compound	case	theory	remark	mean length of the bonds involved in the stretch [Å]
hydroxylated α-cristobalite SiO₂(101) (single silanols, 4.9 OH/nm²)	band of the Si-O stretch of OH bonded to Si (mixed with the motion of the slab's own bonds; 2 modes per cell) at the reacting site before the step Hf-O-H* + SiCl4 → Hf-O-SiCl3* + HCl (earlier: HfCl4 binds at O-H and loses Cl as HCl, then H2O replaces the grafted group's Cl with OH, releasing HCl (three times)), cell area 1.6 nm²	rev-vdW-DF2	-	1.629
silicon (001) (clean, 2x1 reconstruction)	band of the Si-P stretch of PH2 bonded to Si (mixed with the motion of the slab's own bonds; one mode per cell) at the reacting site after the step PH3(g) → PH2* + H* (at the two atoms of one dimer (bare Si and bare Ge)), cell area 2.4 nm²	rev-vdW-DF2	the product may have lower forms	2.284